* SiH3(NMe2) adsorbed on hydroxylated β-Ga2O3(010), with 5.8 terminal OH and 5.8 bridging OH per nm², non-dissociative adsorption, θ = 0.73 nm⁻²: HSE06-D3//r2SCAN+rVV10 (remark: not checked against measurements) adsorbate binding energy Eb (more negative = stronger binding) -0.77 eV
* H2S on AlN(0001) carrying F at a 3:4 ratio to the top Al atoms, non-dissociative adsorption, θ = 1.00 nm⁻²: ωB97M-V//r2SCAN+rVV10 (remark: not checked against measurements; the slab has an unscreened polarization field; a bond of the surface opens) adsorbate binding energy Eb (more negative = stronger binding) -1.63 eV
* OsCp2 adsorbed on hydroxylated α-Al2O3(0001), with 15.3 bridging OH per nm², non-dissociative adsorption, θ = 0.73 nm⁻²: ωB97M-V//r2SCAN+rVV10 (remark: not checked against measurements) adsorbate binding energy Eb (more negative = stronger binding) -0.93 eV
* IrF5 on the Al/Ir-terminated (110) surface of IrAl: r2SCAN+rVV10//rev-vdW-DF2 (remark: the same calculation in rev-vdW-DF2 missed its lab check; some starts fell apart, so it may be short-lived) adsorption energy ΔE_ads (exothermic negative) -6.24 eV, formation energy w.r.t. Ir(s) + HF(g) + H2(g) 0.09 eV
* Ta(NtBu)(NEt2)3 adsorbed on Si0.5Ge0.5(100)-(2×1), with one H on each dimer atom, non-dissociative adsorption, θ = 0.41 nm⁻²: r2SCAN+rVV10 (remark: not checked against measurements; one random arrangement of the alloy) adsorbate binding energy Eb (more negative = stronger binding) -0.80 eV
* RuOF on the (0001) surface of ruthenium precovered with 3.9 oxygen atoms per nm², periodic surface cell of 1.02 square nanometres: RPBE//rev-vdW-DF2 (remark: the same calculation in rev-vdW-DF2 missed its lab check on clean surfaces) adsorption energy ΔE_ads (exothermic negative) -3.17 eV, adsorption energy difference from the bare surface (positive if weaker) 0.77 eV
* C2H2 adsorbate on the aluminum-terminated (001) face of θ-CuAl2: r2SCAN+rVV10//rev-vdW-DF2 (remark: the same calculation in rev-vdW-DF2 missed its lab check) adsorption energy ΔE_ads (exothermic negative) -2.47 eV, E_form using CH4 gas and H2 gas as references 2.44 eV
* adsorbed cyclo[C(CH2CH3)(SiI3)CHCHCHCH] on the Si-terminated IrSi(011) surface (axes b < a < c): rev-vdW-DF2 (remark: this method missed its lab check) adsorption energy ΔE_ads (exothermic negative) -1.90 eV, ΔEf [CH4(g)/SiH4(g)/HI(g)/H2(g) reference] 3.10 eV
* HBr on the clean bixbyite In2O3(111) surface, non-dissociative adsorption, θ = 0.56 nm⁻²: HSE06-D3//r2SCAN+rVV10 (remark: not checked against measurements; at best metastable, as a reacted form is lower in r2SCAN+rVV10) adsorbate binding energy Eb (more negative = stronger binding) -0.49 eV
* Si-terminated C49-TiSi2(021) slab (cell edges a < c < b) with adsorbed CH3: r2SCAN+rVV10//rev-vdW-DF2 (remark: the same calculation in rev-vdW-DF2 missed its lab check) adsorption energy ΔE_ads (exothermic negative) -2.68 eV, E_form using CH4 gas and H2 gas as references -0.33 eV
* C2H4 adsorbed on bare Mo(110), coverage 0.89 per nm², intact: rev-vdW-DF2 (remark: the same calculation in r2SCAN+rVV10 missed its lab check; at best metastable, as a reacted form is lower in r2SCAN+rVV10) adsorbate binding energy Eb (more negative = stronger binding) -1.80 eV
* F2 adsorbed on β-Si3N4(0001) with 6.0 OH and 6.0 NH per nm², coverage 0.67 per nm², intact: ωB97M-V//r2SCAN+rVV10 (remark: not checked against measurements; the surface is metastable, as it has a lower form; at best metastable, as a reacted form is lower in r2SCAN+rVV10) adsorbate binding energy Eb (more negative = stronger binding) -0.09 eV
* H2 adsorbed on a free monolayer of MoS2, with one top S in 16 missing, coverage 0.72 per nm², intact: HSE06-D3//r2SCAN+rVV10 (remark: not checked against measurements; at best metastable, as a reacted form is lower in r2SCAN+rVV10) adsorbate binding energy Eb (more negative = stronger binding) -0.07 eV
* SiH2(NMe2)2 adsorbed on hydroxylated monoclinic HfO2(-111), with 2.3 terminal OH and 2.3 bridging OH per nm², non-dissociative adsorption, θ = 0.76 nm⁻²: RPBE-D3//r2SCAN+rVV10 (remark: not checked against measurements; a bond of the surface opens) adsorbate binding energy Eb (more negative = stronger binding) -1.02 eV
* acetic acid adsorbed on bare α-quartz SiO2(0001), closed by siloxane bridges, non-dissociative adsorption, θ = 0.70 nm⁻²: HSE06-D3//r2SCAN+rVV10 (remark: not checked against measurements) adsorbate binding energy Eb (more negative = stronger binding) -0.35 eV
* SiMe3(OH) adsorbed on bare Si(100), with buckled dimers (p(2×2)), non-dissociative adsorption, θ = 0.85 nm⁻²: HSE06-D3//r2SCAN+rVV10 (remark: the same calculation in r2SCAN+rVV10 missed its lab check; at best metastable, as a reacted form is lower in r2SCAN+rVV10) adsorbate binding energy Eb (more negative = stronger binding) -1.50 eV